DFT results

formula; system; functional; remark; log10 of the uptake rate on Cu(111) over that on SiOCH (250 °C); log10 of the uptake rate on Cu(111) over that on SiOCH (350 °C)
bare Cu(111) versus methylated amorphous SiO2 (a model of SiOCH), with 2.8 Si-CH3 and 1.4 OH per nm²; "initial uptake of bis(cyclopentadienyl)ruthenium after the inhibitor 3-hexyne (100 Pa; a layer with a one-molecule gap in each cell wherever it stays), precursor at 10 Pa"; transition-state theory on r²SCAN+rVV10 (no better than guessing on published processes); "this method missed its lab check on sticking probabilities; first steps on ideal surfaces, not a film's selectivity; one patch of a glass that a learned potential made; the slab may have a lower form; this approach missed its lab check on selectivity; uptake on Cu(111) is rough; uptake on SiOCH may be too low"; 11.9; 9.4